First-principles data

[DFT (LDA)] orthorhombic Co3PdNi in Cmcm, no. 63, (010) facet, 11.2 Å thick: calculated E_gap = 0.00 eV
[BEEF-vdW] Y2ScIn3Se6 in C2/m, Gd substituting for Y, 1 in 6: total spin moment per cell = 7 μB, max. atomic spin moment ms = 6.706 μB
[DFT-r2SCAN] IrCo2Ni2Al5 in P4mm, (110) surface, 6.1 Å film: specific surface energy = 2.05 J m⁻²
[DFT-HSE06] cubic MgIrAgIn in F-43m, no. 216: near-Fermi-level density of states (DOS, window half-width ≈ 0.4 eV) = 0.333 states/eV per atom
[DFT (LDA)] vacancy-ordered double perovskite Rb2TeI6 in P4/mnc, neutral Rb vacancy, 36-atom cell, from the pure elements (remark: doubtful: it includes the strain energy of another functional's geometry): energy of formation = 4.33 eV
[PET-MAD-S 1.6 (machine-learned potential)] trigonal AgPdAl3 in P3m1, no. 156: ΔE_mix vs. P-3m1 Ag2Al3 and P-3m1 Pd2Al3 = -31.41 meV per atom
[DFT-r2SCAN] tetragonal Pt8In2P in P4/mmm, no. 123, neutral native indium interstitial, relative to the pure elements, supercell of 33 atoms: energy of formation = 2.86 eV
[MACE-MPA-0 (machine-learned potential)] tetragonal HfTiTaPd in P4mm, no. 99: second-order elastic constant C44 = 56.31 GPa, Poisson's ratio (Hill) = 0.361